Relaxed structures from a DFT study of interstitial Li at the C core of the 30° Shockley partial in SiC (F-43m)

They can include metastable forms and reference structures, such as a clean host or a free molecule. Learned potentials proposed many of the starting structures, and made any amorphous part.

The defect in the dipole's cell (C288LiSi288, charge +1), relaxed in r2SCAN:
577
Lattice="16.4965 -15.1155 0.7512 15.6266 15.1155 -0.6638 0 0 12.3218" pbc="T T T"
C 9.609 7.231 -0.276
Si 20.342 5.344 -0.167
C 20.323 7.224 -0.172
Si 11.408 7.855 -0.191
Si 22.093 7.856 -0.227
C 11.425 9.748 -0.17
C 16.855 2.195 -0.057
Si 13.281 2.826 -0.097
Si 18.62 2.829 -0.081
C 13.227 4.71 -0.146
C 18.574 4.712 -0.125
Si 15.008 5.337 -0.124
C 14.988 7.223 -0.134
Si 16.769 7.848 -0.129
C 16.772 9.734 -0.104
Si 13.22 10.37 -0.108
Si 18.547 10.356 -0.123
C 18.567 12.244 -0.07
Si 11.673 0.3 0.037
C 13.268 12.261 -0.037
Si 15.065 12.896 -0.017
C 9.976 -0.361 0.114
Si 9.991 -2.255 0.228
Si 20.634 -2.188 0.177
C 22.52 -5.331 0.314
C 24.322 -2.76 0.332
Si 8.254 -4.819 0.366
Si 24.315 -4.679 0.384
C 8.274 -2.995 0.36
C 6.464 -5.393 0.455
Si 4.702 -2.248 0.545
C 4.722 -0.346 0.643
Si 26.149 -2.173 0.652
Si 3.036 0.317 0.741
C 31.682 -0.323 0.845
Si 29.926 0.317 0.897
C 3.24 2.208 0.915
C 26.304 -0.286 0.955
Si 5.056 2.823 0.967
Si 26.524 2.894 1.136
C 5.102 4.712 1.057
C 26.546 4.765 1.169
Si 6.901 5.34 1.171
Si 8.711 7.88 1.236
C 7.369 -0.5 1.258
C 8.802 2.155 1.291
C 24.753 2.347 1.256
C 10.531 4.706 1.323
Si 22.996 5.386 1.287
C 22.984 7.255 1.296
Si 10.585 2.817 1.371
Si 21.273 2.844 1.4
C 15.905 4.71 1.425
C 21.237 4.727 1.364
Si 12.322 5.338 1.377
Si 17.68 5.338 1.415
C 12.307 7.227 1.363
C 17.659 7.222 1.407
Si 19.434 7.847 1.379
Si 14.096 7.852 1.404
C 14.107 9.741 1.432
C 19.431 9.73 1.4
Si 15.893 10.367 1.447
C 23.088 -0.31 1.49
Si 19.602 0.319 1.549
C 14.183 2.194 1.469
C 19.517 2.204 1.464
Si 15.956 2.824 1.471
C 15.934 12.258 1.51
Si 17.717 12.89 1.498
C 12.529 -0.326 1.615
C 17.846 -0.319 1.581
Si 9.007 0.273 1.564
Si 14.286 0.309 1.579
Si 24.728 0.528 1.591
C 14.402 -12.903 1.692
Si 16.182 -12.272 1.671
C 16.232 -10.383 1.73
Si 18.015 -9.753 1.74
Si 16.221 -4.72 1.737
C 16.174 -2.835 1.686
Si 12.614 -2.213 1.704
Si 17.944 -2.204 1.682
Si 12.691 -9.738 1.779
C 12.692 -7.857 1.797
C 18.032 -7.865 1.763
Si 14.465 -7.232 1.765
Si 19.819 -7.237 1.797
C 14.447 -5.348 1.752
C 19.812 -5.348 1.779
Si 10.89 -4.739 1.815
Si 21.598 -4.71 1.826
C 10.857 -2.854 1.779
C 21.557 -2.823 1.762
Si 7.36 -2.309 1.84
Si 23.335 -2.158 1.783
C 23.415 -7.877 1.912
Si 9.136 -7.25 1.897
C 9.125 -5.38 1.909
C 25.221 -5.328 1.962
Si 5.576 -4.769 2.009
C 5.59 -2.891 2.038
Si 27.028 -4.724 2.11
Si 5.771 0.25 2.071
C 27.067 -2.833 2.187
Si 28.883 -2.216 2.262
C 2.189 -0.328 2.278
Si 0.437 0.314 2.327
C 29.031 -0.322 2.416
Si 27.296 0.324 2.504
C 6.009 2.155 2.509
C 27.379 2.224 2.646
Si 7.857 2.835 2.704
Si 25.662 5.384 2.732
Si 23.891 2.947 2.825
C 7.821 4.703 2.751
C 23.878 4.799 2.815
Si 9.624 5.34 2.834
C 9.613 7.237 2.805
C 22.165 2.224 2.94
C 13.222 4.707 2.936
Si 20.344 5.347 2.912
C 14.989 7.223 2.947
C 20.325 7.229 2.908
Si 11.41 7.86 2.889
Si 22.095 7.864 2.852
C 11.423 9.753 2.912
Si 22.225 0.331 3.04
C 11.486 2.183 2.96
C 16.858 2.196 3.022
Si 13.274 2.821 2.987
Si 18.622 2.83 2.998
C 18.576 4.714 2.955
Si 15.007 5.335 2.957
Si 16.771 7.849 2.952
C 16.778 9.739 2.977
Si 13.218 10.372 2.974
Si 18.558 10.362 2.958
C 13.26 12.263 3.047
C 18.6 12.258 3.009
C 15.193 -0.322 3.126
C 20.487 -0.311 3.117
Si 11.601 0.302 3.128
Si 16.948 0.311 3.107
Si 15.056 12.896 3.065
C 17.058 -12.905 3.2
Si 18.848 -12.272 3.208
C 13.512 -2.841 3.244
C 18.855 -2.833 3.247
Si 15.275 -2.207 3.215
C 9.803 -0.346 3.213
Si 13.528 -12.266 3.252
C 13.568 -10.377 3.303
C 18.906 -10.384 3.282
Si 20.698 -9.758 3.334
Si 15.346 -9.75 3.28
C 15.355 -7.862 3.301
Si 11.803 -7.238 3.349
Si 17.135 -7.235 3.3
C 11.787 -5.359 3.341
C 17.121 -5.348 3.286
Si 13.554 -4.725 3.293
Si 18.902 -4.72 3.302
Si 9.95 -2.229 3.312
Si 20.63 -2.194 3.263
C 10.033 -7.866 3.41
C 20.722 -7.865 3.353
Si 22.516 -7.234 3.427
C 22.523 -5.329 3.396
C 24.332 -2.75 3.409
C 6.456 -5.374 3.535
Si 8.219 -4.741 3.453
Si 24.319 -4.675 3.464
C 8.181 -2.817 3.452
Si 4.765 -2.253 3.625
Si 26.18 -2.185 3.73
C 4.949 -0.347 3.724
Si 3.134 0.305 3.806
C 31.655 -0.324 3.931
C 26.42 -0.318 4.046
Si 29.905 0.317 3.988
Si 24.774 0.527 3.956
Li 6.985 1.159 4.036
C 3.253 2.198 3.984
Si 5.042 2.829 4.048
C 5.106 4.711 4.129
Si 26.538 2.901 4.222
C 24.782 2.341 4.342
C 26.551 4.77 4.251
Si 6.906 5.329 4.264
Si 8.711 7.878 4.318
C 8.749 2.126 4.409
C 10.517 4.692 4.406
C 21.235 4.728 4.445
Si 22.994 5.389 4.373
C 12.303 7.221 4.443
C 22.983 7.256 4.376
C 14.184 2.193 4.547
C 19.513 2.204 4.544
Si 10.565 2.8 4.464
Si 15.957 2.824 4.55
Si 21.269 2.845 4.483
C 15.905 4.709 4.505
Si 12.317 5.331 4.459
Si 17.68 5.336 4.495
C 17.658 7.22 4.487
Si 14.094 7.849 4.484
Si 19.432 7.844 4.46
C 14.106 9.739 4.51
C 19.428 9.726 4.484
Si 15.892 10.365 4.526
C 23.198 -0.274 4.595
Si 14.29 0.307 4.643
Si 19.591 0.319 4.639
C 15.934 12.257 4.584
Si 17.719 12.889 4.57
C 12.535 -0.329 4.666
C 17.838 -0.32 4.666
C 14.395 -12.903 4.774
Si 16.177 -12.27 4.752
C 16.229 -10.381 4.811
Si 18.013 -9.75 4.822
C 18.033 -7.862 4.844
Si 14.466 -7.232 4.847
C 14.447 -5.348 4.835
Si 16.221 -4.72 4.819
C 10.858 -2.86 4.836
C 16.172 -2.835 4.77
C 21.574 -2.81 4.842
Si 12.614 -2.216 4.772
Si 17.942 -2.204 4.765
Si 9.007 0.233 4.84
Si 12.694 -9.735 4.861
C 12.693 -7.855 4.88
Si 19.82 -7.234 4.879
C 19.816 -5.343 4.86
Si 10.891 -4.743 4.883
Si 21.604 -4.703 4.907
Si 23.364 -2.14 4.871
C 23.417 -7.884 4.995
Si 9.136 -7.253 4.958
C 9.126 -5.383 4.955
C 25.219 -5.33 5.043
Si 5.572 -4.776 5.103
Si 7.337 -2.305 5.101
Si 27.025 -4.726 5.196
C 5.574 -2.901 5.157
C 27.061 -2.834 5.281
C 2.202 -0.326 5.325
Si 28.876 -2.21 5.351
Si 0.444 0.313 5.384
C 29.006 -0.316 5.519
Si 5.632 0.219 5.457
Si 27.249 0.336 5.604
C 5.947 2.144 5.594
C 7.328 -0.481 5.667
C 27.378 2.229 5.732
C 7.807 4.671 5.843
Si 25.657 5.386 5.812
Si 7.815 2.772 5.894
Si 23.897 2.905 5.894
C 23.881 4.778 5.89
Si 9.61 5.326 5.92
C 9.608 7.228 5.885
Si 22.093 7.855 5.933
C 11.498 2.182 6.04
C 22.161 2.225 6.015
C 13.224 4.708 6.016
C 18.573 4.712 6.036
Si 15.007 5.335 6.038
Si 20.342 5.343 5.994
C 14.987 7.221 6.028
C 20.322 7.223 5.989
Si 16.767 7.846 6.032
Si 11.407 7.854 5.97
C 11.424 9.747 5.991
Si 18.544 10.351 6.04
Si 22.259 0.342 6.102
C 16.855 2.195 6.104
Si 13.278 2.824 6.066
Si 18.62 2.828 6.08
C 16.769 9.732 6.058
Si 13.219 10.369 6.053
C 18.56 12.237 6.094
C 13.267 12.26 6.124
Si 15.064 12.895 6.144
C 15.177 -0.321 6.209
C 20.504 -0.305 6.181
Si 11.683 0.297 6.206
Si 16.939 0.31 6.19
C 17.062 -12.907 6.275
Si 13.527 -12.267 6.337
Si 18.853 -12.275 6.289
C 13.502 -2.837 6.326
C 18.858 -2.832 6.326
Si 15.268 -2.207 6.296
Si 20.634 -2.188 6.338
C 9.987 -0.375 6.296
C 13.568 -10.377 6.385
C 18.907 -10.386 6.357
Si 20.7 -9.764 6.416
Si 15.346 -9.75 6.362
C 15.356 -7.862 6.382
C 20.723 -7.87 6.432
Si 11.799 -7.234 6.431
Si 17.136 -7.235 6.381
C 11.778 -5.352 6.423
C 17.123 -5.348 6.367
Si 13.549 -4.723 6.374
Si 18.904 -4.718 6.382
Si 9.994 -2.269 6.395
C 10.024 -7.854 6.491
Si 22.516 -7.238 6.508
C 22.52 -5.333 6.476
Si 8.253 -4.819 6.528
Si 24.315 -4.68 6.547
C 8.273 -2.993 6.522
C 24.322 -2.761 6.493
C 6.463 -5.394 6.615
Si 4.693 -2.268 6.726
Si 26.149 -2.174 6.813
C 4.699 -0.373 6.881
Si 3.02 0.313 6.921
C 31.682 -0.324 7.006
C 26.304 -0.286 7.115
Si 29.926 0.316 7.057
C 3.237 2.203 7.073
Si 5.054 2.816 7.136
C 5.1 4.706 7.213
Si 26.524 2.893 7.297
C 26.546 4.765 7.33
Si 6.903 5.322 7.349
C 7.362 -0.496 7.422
C 24.753 2.347 7.417
Si 22.996 5.385 7.447
Si 8.709 7.874 7.4
C 8.79 2.144 7.477
Si 10.574 2.812 7.544
C 10.526 4.701 7.486
C 21.237 4.727 7.525
Si 12.318 5.335 7.54
C 12.305 7.224 7.524
C 22.984 7.254 7.456
Si 19.433 7.845 7.54
C 14.182 2.193 7.63
C 19.517 2.203 7.624
Si 15.955 2.824 7.632
Si 21.273 2.844 7.561
C 15.904 4.708 7.586
Si 17.68 5.336 7.576
C 17.658 7.22 7.568
Si 14.094 7.85 7.565
C 14.105 9.739 7.593
C 19.43 9.726 7.561
Si 15.89 10.365 7.609
C 17.846 -0.319 7.742
C 23.088 -0.311 7.65
Si 8.999 0.267 7.74
Si 14.286 0.308 7.743
Si 19.602 0.319 7.71
C 15.93 12.256 7.672
Si 17.712 12.888 7.663
Si 16.182 -12.272 7.833
C 16.174 -2.835 7.848
Si 17.944 -2.204 7.843
C 12.529 -0.327 7.781
Si 24.728 0.528 7.752
C 14.402 -12.904 7.853
C 16.231 -10.383 7.891
Si 18.015 -9.754 7.903
Si 12.69 -9.738 7.94
C 18.032 -7.865 7.925
Si 14.465 -7.233 7.926
C 14.447 -5.348 7.913
C 19.812 -5.348 7.94
Si 16.221 -4.721 7.898
C 10.858 -2.857 7.944
C 21.557 -2.824 7.923
Si 12.614 -2.214 7.867
Si 23.334 -2.159 7.944
C 12.691 -7.857 7.958
Si 19.819 -7.238 7.96
Si 10.89 -4.74 7.978
Si 21.598 -4.711 7.988
Si 7.356 -2.308 8.002
C 23.416 -7.887 8.076
Si 9.136 -7.25 8.058
C 9.125 -5.38 8.07
C 25.22 -5.332 8.123
Si 5.577 -4.775 8.174
C 5.591 -2.902 8.206
Si 27.026 -4.727 8.272
C 27.066 -2.835 8.348
Si 5.795 0.27 8.301
Si 28.882 -2.217 8.424
C 2.175 -0.331 8.449
Si 0.431 0.314 8.493
C 29.029 -0.323 8.576
Si 27.296 0.323 8.664
C 5.988 2.15 8.664
C 27.379 2.224 8.807
Si 7.818 2.747 8.94
C 7.813 4.663 8.922
Si 25.661 5.384 8.893
Si 23.891 2.946 8.986
C 23.878 4.799 8.976
Si 9.609 5.322 8.999
C 9.609 7.227 8.966
Si 22.096 7.862 9.014
C 11.485 2.182 9.123
C 22.165 2.223 9.101
Si 13.271 2.819 9.149
C 13.221 4.706 9.097
C 18.575 4.713 9.115
Si 15.006 5.334 9.118
Si 20.344 5.346 9.073
C 14.988 7.222 9.108
C 20.325 7.227 9.069
Si 16.77 7.848 9.113
Si 11.405 7.855 9.051
C 11.42 9.75 9.073
C 16.777 9.738 9.138
Si 13.216 10.37 9.135
Si 18.557 10.361 9.119
Si 22.225 0.331 9.201
C 16.858 2.196 9.183
Si 18.621 2.829 9.159
C 13.258 12.262 9.208
C 18.599 12.255 9.171
Si 15.053 12.895 9.227
C 15.194 -0.322 9.287
C 20.487 -0.311 9.278
Si 11.59 0.301 9.294
Si 16.948 0.31 9.269
C 17.059 -12.906 9.362
Si 13.528 -12.266 9.413
Si 18.852 -12.275 9.375
C 18.906 -10.386 9.443
Si 15.346 -9.75 9.441
C 17.121 -5.348 9.447
C 13.513 -2.842 9.406
C 18.855 -2.834 9.408
Si 15.275 -2.208 9.376
Si 20.63 -2.194 9.423
C 9.792 -0.345 9.377
C 13.568 -10.377 9.464
Si 20.7 -9.764 9.497
C 15.355 -7.862 9.462
C 20.722 -7.868 9.512
Si 11.803 -7.238 9.511
Si 17.135 -7.235 9.461
C 11.787 -5.359 9.503
Si 13.554 -4.726 9.454
Si 18.902 -4.72 9.463
Si 9.946 -2.224 9.476
C 10.033 -7.866 9.571
Si 22.516 -7.237 9.588
C 22.522 -5.33 9.556
Si 8.218 -4.74 9.614
Si 24.318 -4.677 9.625
C 8.179 -2.817 9.613
C 24.331 -2.751 9.569
C 6.457 -5.379 9.698
Si 4.764 -2.251 9.79
Si 26.179 -2.186 9.891
C 4.943 -0.355 9.885
Si 3.138 0.301 9.972
C 31.649 -0.325 10.094
Si 29.902 0.317 10.15
Si 24.774 0.527 10.117
C 3.26 2.196 10.149
C 26.42 -0.319 10.207
Si 5.068 2.812 10.207
C 5.105 4.707 10.289
Si 26.538 2.901 10.383
C 26.551 4.77 10.412
Si 6.905 5.323 10.42
C 24.782 2.341 10.503
Si 22.994 5.388 10.535
C 22.983 7.255 10.537
Si 8.709 7.876 10.478
C 8.753 2.126 10.567
Si 10.558 2.798 10.626
Si 21.269 2.845 10.644
C 10.52 4.692 10.568
C 21.235 4.728 10.606
Si 12.315 5.33 10.62
C 12.304 7.221 10.603
C 17.658 7.22 10.648
Si 14.094 7.849 10.645
Si 19.433 7.844 10.621
C 19.429 9.725 10.645
C 14.186 2.193 10.707
C 19.513 2.204 10.705
Si 15.958 2.824 10.71
C 15.906 4.709 10.665
Si 17.68 5.336 10.656
C 14.106 9.739 10.671
Si 15.892 10.366 10.687
C 15.934 12.257 10.745
Si 17.718 12.891 10.73
C 12.534 -0.329 10.826
C 17.839 -0.32 10.827
C 23.198 -0.274 10.756
Si 14.288 0.308 10.803
Si 19.591 0.319 10.8
C 14.395 -12.903 10.935
Si 16.178 -12.27 10.914
C 16.173 -2.835 10.931
Si 12.613 -2.215 10.933
Si 17.942 -2.204 10.926
C 16.229 -10.381 10.972
Si 18.014 -9.751 10.983
Si 12.694 -9.735 11.022
C 12.693 -7.855 11.041
C 18.032 -7.862 11.005
Si 14.466 -7.232 11.008
Si 19.82 -7.235 11.039
C 14.447 -5.348 10.996
C 19.816 -5.343 11.02
Si 10.89 -4.741 11.044
Si 16.221 -4.72 10.98
C 10.857 -2.858 10.997
C 21.574 -2.81 11.002
Si 23.364 -2.14 11.032
Si 8.931 0.261 10.981
Si 9.136 -7.252 11.119
C 9.126 -5.383 11.116
Si 21.604 -4.703 11.067
C 23.416 -7.885 11.154
C 25.219 -5.33 11.204
Si 5.573 -4.776 11.263
C 5.578 -2.906 11.313
Si 7.337 -2.301 11.263
Si 27.024 -4.727 11.357
C 27.06 -2.835 11.442
Si 28.875 -2.211 11.512
C 2.197 -0.326 11.484
Si 0.443 0.314 11.545
Si 5.72 0.288 11.522
C 29.004 -0.316 11.681
C 7.34 -0.49 11.838
Si 27.249 0.336 11.765
C 5.958 2.176 11.764
C 27.378 2.229 11.893
Si 7.799 2.768 12.011
C 7.809 4.677 12.001
Si 25.657 5.386 11.973
Si 23.897 2.905 12.055
C 23.881 4.778 12.052
Si 9.609 5.328 12.077
C 11.507 2.185 12.197
C 22.161 2.225 12.176
C 20.504 -0.305 12.342
Si 22.259 0.343 12.263
C 17.063 -12.906 12.437
Si 18.857 -12.275 12.447
C 15.177 -0.321 12.369
Si 16.939 0.31 12.35
Si 13.527 -12.267 12.497
C 13.568 -10.377 12.546
C 18.908 -10.386 12.518
Si 15.346 -9.75 12.523
C 15.356 -7.862 12.543
Si 17.136 -7.234 12.542
C 17.123 -5.348 12.527
Si 13.549 -4.722 12.535
Si 18.904 -4.718 12.543
C 13.502 -2.837 12.486
C 18.858 -2.832 12.486
Si 15.268 -2.206 12.456
Si 20.701 -9.766 12.572
C 20.723 -7.87 12.593
Si 11.799 -7.233 12.591
C 11.778 -5.352 12.583
C 10.024 -7.854 12.652
Si 22.515 -7.235 12.665
